vacancy-ordered double perovskite rubidium hexabromotellurate in Fm-3m was studied in DFT (PBEsol), where its calculated smallest direct band-gap energy E_g,dir equals 2.13 eV.

Within r2SCANh, orthorhombic Sb2Se3 in Pnma (on the r2SCAN+rVV10 structure) is found to have a calculated smallest direct band-gap energy E_g,dir of 1.53 eV. Experimentally, it has a smallest direct gap of 1.17 eV (orthorhombic, 298 K).

Within B3LYP, magnesium bromide in P-3m1 (remark: it relaxed far from the starting structure) is found to have a calculated smallest direct band-gap energy E_g,dir of 6.21 eV. In the lab, it shows a band gap of 8.2 eV.

rock-salt SrS in Fm-3m (on the r2SCAN+rVV10 structure) was studied in PBE0, where its calculated smallest direct band-gap energy E_g,dir equals 4.67 eV. As measured, SrS (Fm-3m) has a smallest direct gap of 4.83 eV (NaCl type, single crystal, 2 K, direct gap at X point).

Within PBE0, tetragonal silver gallium sulfide (geometry optimized with r2SCAN) is found to have a calculated smallest direct band-gap energy E_g,dir of 2.91 eV. In the lab, it shows a band gap of 2.73 eV.

Within G0W0 from HSE06, RbAuI3 in C2/m (using the r2SCAN-rVV10 relaxed structure) is found to have a calculated smallest direct band-gap energy E_g,dir of 1.29 eV.

Within B3LYP, kosmochlor (NaCrSi2O6) is found to have a calculated smallest direct band-gap energy E_g,dir of 5.01 eV.

calcium metatantalate in Pnma was studied in r2SCAN, corrected for spin-orbit coupling, where its calculated smallest direct band-gap energy E_g,dir equals 4.06 eV.